Simulation summary

crystal	system	method	remark	energy of the initial state relative to the neutral dangling bond alone, H2 in the gas and an electron at the conduction edge of Ge [eV]	energy of the transition state relative to the neutral dangling bond alone, H2 in the gas and an electron at the conduction edge of Ge [eV]
threefold-coordinated Ge atom with one dangling bond and three Ge neighbours, near the interface between GeO2 and Ge(001)	1.5 Å into the Ge from interface 2, total charge -1, reaction: Ge-H + H in a bond of the channel → bare Ge + H2	HISS	one path at one site in one model; the bonds that change differ from those named; may include a change elsewhere in the stack; not checked against measurements	-0.39	1.29